DFT results

A gold interstitial defect (Au_i) in 2H-MoSe2 (space group No. 194) was studied in hybrid DFT (HSE06), where its Au–Se nearest-neighbour bond length for charge +1 equals 2.33 Å and its Au–Se nearest-neighbour bond length for charge -1 equals 2.64 Å.